{"compound": "thermal atomic layer deposition of Mo on Mo(321) using bis(ethylbenzene)molybdenum(0), then O3, then H2", "system": "doses: 10 Pa for 2 s then 100 Pa for 10 s then 100 Pa for 10 s, with 5 s purges, PhEt: ethylbenzene", "method": "a mean-field microkinetic model on r2SCAN+rVV10//rev-vdW-DF2 (worse than guessing on published processes)", "remark": "this model missed its lab check; every site acts as a step edge in the model; the precursor already loosens a ligand as it lands; the model has no sink for the precursor's carbon, so any that stays limits growth; saturation is unsure, as dense layers rebuild the surface; self-limited growth", "net Mo growth per cycle (400 °C) [atoms/nm²]": 2.6}